DFT results

Formula  Symmetry  System  Method  Remark  Result
orthorhombic Ti₃Pt₃GeSi₂  Imm2  substitutional vanadium on the Ti site (site 1 of 2), substituted fraction x = 1/12  HSE06  doubtful  computed widest gap near the Fermi level 0.962 eV
rhombohedral BaO₂F  R3m  neutral native F interstitial (Fᵢ), supercell size: 32 atoms, reference: pure elements  r2SCAN  -  formation energy -2.1 eV
trigonal Nb₅WC₃N₃  P3m1  substitutional O on the N site (ON) (site 2 of 3), substituted fraction x = 1/12  HSE06  -  density of states within about 0.4 eV of the Fermi level 0.267 states/eV per atom
tetragonal Sr₂HfCoO₆  I4/mmm  -  HSE06  -  largest spin moment on one atom 0.966 μB
monoclinic ordered Mg₀.₂₅Cd₀.₂₅Zn₀.₅Se  Cm  -  HSE06  -  lattice constant a 13.75 Å; lattice constant b 4.142 Å; lattice constant c 7.220 Å; density 4.781 g/cm³; mean distance to the nearest neighbour 2.505 Å; β of the conventional cell 99.83 °
monoclinic Cr₃Ni₃C₂N₂  Cm  -  AM05  -  magnetic moment 0.0 μB per atom
NbRhPtZn  I-4m2  neutral Rh-on-Zn antisite, 32-atom cell, from the pure elements  HSE06  doubtful: it includes the strain energy of another functional's geometry  formation energy -0.3 eV
monoclinic GeSi₇C₇Sn  Cm  neutral vacant Si site (VSi) (site 4 of 7), supercell size: 48 atoms, reference: pure elements  optB88-vdW  doubtful: it includes the strain energy of another functional's geometry  formation energy 0.7 eV
rhombohedral AgCu₃Ni₂Sn₂(11-20) surface  R-3m  thickness t = 10.7 Å  r2SCAN  -  density of states within about 0.2 eV of the Fermi level 0.408 states/eV per atom
monoclinic Fe₂Ir  C2/m  -  PBEsol  doubtful: it relaxed to a cell whose proportions differ from the given one's by over 8%  volume 12 Å³ per atom
Rb2Co2NiS4  Fmmm  (110) surface, 7.3 Å film  PBEsol  -  magnetic moment 0.4 μB per atom
rhombohedral TiRuO₃  R-3  neutral vacant Ti site (VTi), 40 atoms per supercell  r2SCAN  -  mean outward shift of the defect site's first shell of neighbours 0.151 Å; largest shift of a host atom 0.343 Å